compound  symmetry  method  atomic volume [Å3/atom]
NiCo2VSi2  Pmn21  DFT-PBE  11.8